DFT results

With r2SCAN+rVV10, we obtain for RbZr2Au3Ga3 (P-6m2) a net magnetic moment of 0.00 μB per atom.
With HSE06, we obtain for Li3OF (Pm-3m) a calculated band gap of 5.76 eV.
Calculations on CdGe(SO4)2 (C2/m) with r2SCAN yield a shear modulus of 26 GPa and a Young's modulus of 67 GPa.
Calculations on the (011) surface of La5Al3Ti3O18 (P-1) with r2SCAN yield a surface energy of 1.17 J/m².
With HSE06, we obtain for Na3Cu9P4S16 (P-4m2) a calculated band gap of 2.44 eV.
Calculations on CsC8 (P6/mmm) with r2SCAN yield a volume of 14.2 Å³ per atom.
With HSE06, we obtain for AuGa24B7N32 (P1) a formation energy of -0.44 eV per atom.
With r2SCAN, we obtain for LaY5NiCuGe4 (P2/c) a shear modulus of 36 GPa and a Young's modulus of 93 GPa.
With r2SCAN, we obtain for a neutral missing sulfur atom in Ca3Ge2S2 (R-3m) a change of the net moment by a vacancy of 0.00 μB.
Calculations on LuCuO2 (R-3m) with HSE06's gap, shifted by Allen-Heine-Cardona theory (r2SCAN) and a learned potential's expansion (of a structure that only it relaxed) yield a band gap at 300 K, with r2SCAN's phonons of 3.37 eV.
With r2SCAN, we obtain for the (0001) surface of Hf4TlGaPbN2 (P3m1) (remark: on the Tl side of (0001), next to Tl) a barrier to splitting gaseous H2 in r2SCAN of 1.12 eV, an energy of H2's fragments side by side in r2SCAN of 0.55 eV and a transition-state energy for splitting H2 in r2SCAN of 1.12 eV.
Calculations on CaLaAlSiN4 (P21) with HSE06 yield a volume of 13.0 Å³ per atom.